First-principles data

Calculations on the HfSi(110) [Pnma]/Ca2Sn(001) [Pnma] interface with r2SCAN+rVV10 (remark: this method failed a lab check: work of separation) yield a work of separation W_sep of 1.71 J/m2.
With r2SCAN+rVV10, we obtain for the PtS(112) [P42/mmc]/CaMgC2O6(10-14) [R-3] interface a work of separation W_sep of 1.12 J/m2, a shortest film–substrate distance of 2.17 angstrom and an interfacial dipole shift of 1.41 eV.
With r2SCAN+rVV10, we obtain for monolayer BiOBr on Rh(111) an unrelaxed work of separation W_sep of 0.626 J/m2, an interfacial separation d_int of 2.556 angstrom, a contact work function of 5.230 eV and a sheet-induced vacuum level shift of -0.733 eV.
Calculations on Pna21 MgGeN2(100) on P-3m1 ZrS2(0001) with r2SCAN+rVV10 yield a work of separation W_sep of 0.61 J/m2, a shortest film–substrate distance of 1.72 angstrom and an interfacial dipole shift of -0.90 eV.
With r2SCAN+rVV10 with HSE06 band edges, we obtain for Pm-3m ErMg(111) on P63/mmc InSe(0001) (remark: this method failed a lab check: a barrier's change between two metals on one substrate; 4f levels left out) an n-type SBH of 0.87 eV and a p-type SBH of 0.26 eV.
With r2SCAN+rVV10, we obtain for Pm-3m Ni3Si(110) on P-62m TaN(10-11) a work of separation W_sep of 3.92 J/m2, a shortest film–substrate distance of 1.82 angstrom and a ΔΦ (Ni3Si relative to TaN) of 0.44 eV.
With HSE06 with spin–orbit coupling, we obtain for the GaAs0.75Sb0.25/AlAs0.8125Sb0.1875 interface grown on GaAs0.75Sb0.25(001) a conduction band offset (AlAs0.8125Sb0.1875 relative to GaAs0.75Sb0.25) of 0.222 eV, a valence band offset (GaAs0.75Sb0.25 relative to AlAs0.8125Sb0.1875) of 0.556 eV, a calculated band gap E_g of GaAs0.75Sb0.25 of 0.863 eV and a calculated band gap E_g of AlAs0.8125Sb0.1875 of 1.640 eV.
With HSE, we obtain for W in place of Ti at the interface of C54-TiSi2(111) on Si(001) (1.12×10¹⁴ per cm²) (remark: an idealized interface; the same calculation in r2SCAN failed its lab check) an energy relative to the main interface site for a dopant substituting for Ti in the 3rd atomic layer of C54-TiSi2 of 0.00 eV and an E(X_Ti, bulk C54-TiSi2) − E(main interface site) of 0.03 eV.
With r²SCAN, we obtain for Zr3W on an a-SiO2 substrate (remark: a learned potential made the glass) a WF_eff of 3.583 eV, a Φ_m of the separated electrode of 3.317 eV and an unrelaxed work of separation of 3.000 J/m2.
Calculations on the CaZrO3(100) [Pnma]/IrO2(100) [P42/mnm] interface with r2SCAN+rVV10 (remark: this method missed its lab check) yield an out-of-plane static permittivity of the film's bulk crystal of 28.4 and a surface-normal component of the film material's bulk electronic dielectric tensor of 4.32.
With r2SCAN+rVV10 with HSE06 band edges, we obtain for the Ta2Ni(110) [I4/mcm]/CdSe(110) [F-43m] contact (remark: this method failed a lab check: a barrier's change between two metals on one substrate) an n-type SBH of -0.22 eV and a p-type SBH of 1.61 eV.
With r²SCAN, we obtain for largely disordered Cd on an a-HfO2 substrate, with 7 interfacial O atoms per nm² (remark: a learned potential made the glass) a Φ_m of the separated electrode of 4.942 eV.
With r2SCAN+rVV10, we obtain for I41/amd YSi2(103) on R-3m GeSb2Te4(0001) a shortest film–substrate distance of 3.03 angstrom and an interfacial dipole shift of -0.06 eV.
Calculations on a vertical PtSeTe/MoTeS heterostructure of monolayers with r2SCAN+rVV10 (remark: unreliable, as it has next to no gap) yield an interlayer binding energy per unit area of 16.68 meV Å⁻², an interface spacing of 3.521 angstrom and a dipole-induced potential step at the interface of -0.254 eV.
With r²SCAN, we obtain for largely disordered Pb3Mg on an a-Al2O3 substrate, with 2 interfacial O atoms per nm² (remark: a learned potential made the glass) a Φ_m of the separated electrode of 4.157 eV and an unrelaxed work of separation of 2.189 J/m2.
Calculations on the Sb2Se3(100) [Pnma]/LaP(100) [Fm-3m] heterojunction with r2SCAN+rVV10 with HSE06 band edges yield a valence band offset (Sb2Se3 relative to LaP) of -1.06 eV and a conduction band offset (Sb2Se3 relative to LaP) of 0.21 eV.